First-principles data

compound, symmetry, functional, remark, electron effective mass m* [m_0]
AgSO3 (silver dithionate), "P2_1/m, No. 11", mBEEF, -, 1.15
LuCN2F, "Cmcm, No. 63", DFT-LDA, -, 0.50
BaSrTe2O6, R-3, DFT (PBEsol), doubtful: two programs disagree under PBEsol, 0.89
NaLiTe, "F-43m, No. 216", mTASK, -, 0.41
B4PAsSb2, "Amm2, No. 38", r2SCAN meta-GGA, -, 0.32
AlGeO3, P-31m, DFT (PBEsol), -, 0.40
KHI2, "C2/c, No. 15", DFT-LDA, -, 0.33
BaMgO2, Pnma, DFT-LDA, -, 0.52
SrMg4O5, "C2/m, No. 12", DFT (PBEsol), -, 0.34
Mg6SSe5, "C2/m, No. 12", r²SCAN+D4, doubtful, 0.31
Na4BrCl3, Amm2, r2SCAN meta-GGA, -, 0.48
Sr2AgO2I, "R-3m, No. 166", WC, -, 0.54
YVS4, "I4_1/amd, No. 141", MS2, -, 0.67
Sn3S2BrCl, "Cm, No. 8", DFT (PBEsol), -, 0.25
Zn4SSeTe2, "I-42m, No. 121", HSE06 hybrid DFT, -, 0.15
SrAuSi2P3, "P2_1/m, No. 11", optB88-vdW, -, 0.59
LuMgPO, R-3m, r2SCAN meta-GGA, -, 0.37
CsAsSTe, "R3m, No. 160", HSE06 hybrid DFT, -, 0.16
Sr2RuGaO6, "Fm-3m, No. 225", SCAN+rVV10, not the ground state, 1.13
MgCd3Te3S, "Cm, No. 8", r2SCAN meta-GGA, -, 0.14
CuAgCdSnS4, "I-4, No. 82", r2SCAN meta-GGA, -, 0.08
GaAl4N5, Imm2, SG4, doubtful, 0.37
K2NaRhH6, "P-3m1, No. 164", r2SCAN meta-GGA, -, 0.77
BeZnBr4, "I222, No. 23", rVV10, -, 0.38